First-principles data

Crystal & Space group & System & Method & Remark & Result \\
\hline
tetragonal NiPdCoFe & P4mm & - & PET-OMat-S (machine-learned potential) & without LO-TO splitting & maximum zone-center phonon frequency (no LO-TO splitting) 247 1/cm \\
monoclinic Zr$_{2}$Hf$_{6}$C$_{4}$N & C2/m & - & BEEF-vdW & doubtful: it includes the strain energy of another functional's geometry & energy of mixing ΔE$_{mix}$ (reference states: Hf$_{8}$C$_{4}$N and Zr$_{8}$C$_{4}$N, both in space group R$\bar{3}$m) -0.142 meV per atom \\
H2CuSe2O6 & P21/c & Ag substituting for Cu, 1 in 4 & HSE06 hybrid DFT & not the ground state; doubtful: the cells may be in different spin or electronic states, so their differences needn't come from the stated change & theoretical largest eigenvalue gap in the neighborhood of the Fermi level 2.330 eV; theoretical HOMO-LUMO energy gap ΔE$_{HL}$ 2.330 eV; net magnetic moment of the simulation cell (spin only) 2 μB \\
trigonal GeSi$_{3}$C$_{3}$Sn & P3m1 & - & OFR2 & - & DOS near E$_{F}$ (about ±0.4 eV) 0.125 states/eV per atom \\
tetragonal Zn$_{2}$Cu$_{2}$La & I4/mmm & - & HSE06 hybrid DFT & - & DOS near E$_{F}$ (about ±0.4 eV) 0.534 states/eV per atom \\
rhombohedral InZnPd$_{4}$Sc$_{2}$ & R$\bar{3}$m & Ta$_{\mathrm{Sc}}$ center, 1 in 8 & DFT (PBEsol) & - & DOS near E$_{F}$ (about ±0.4 eV) 0.549 states/eV per atom \\
Sr2Pd4CuSi3 & P-4m2 & Sb substituting for Si (4-fold site), 1 in 12 & r2SCAN meta-GGA & - & substitution energy E$_{sub}$ -0.43 eV \\
rhombohedral LaH$_{2}$Cl & R$\bar{3}$m & two-dimensional structure, 3 layers & rVV10 & - & effective mass of electrons 2.03 mₑ \\
cubic CoFeVTi & F$\bar{4}$3m & - & DFT-LDA & - & DOS near E$_{F}$ (about ±0.4 eV) 1.317 states/eV per atom; electron spin polarization in an energy window around E$_{F}$ 24.39 %; largest local magnetic moment (spin contribution) 0.909 μB \\
orthorhombic Pd$_{4}$SrSi & Pmma & neutral Vac$_{\mathrm{Sr}}$ center, 24-atom cell, from the pure elements & r2SCAN meta-GGA & - & formation enthalpy 3.78 eV \\
monoclinic Zn$_{7}$Se$_{2}$Te$_{5}$ & Cm & - & HSE06 hybrid DFT & - & theoretical largest eigenvalue gap in the neighborhood of the Fermi level 1.495 eV; theoretical HOMO-LUMO energy gap ΔE$_{HL}$ 1.495 eV \\
orthorhombic SnLa$_{3}$Sb$_{2}$ & Immm & neutral Vac$_{\mathrm{Sn}}$ center, 30-atom cell, from the pure elements & MACE-MPA-0 (machine-learned potential) & - & formation enthalpy 0.79 eV \\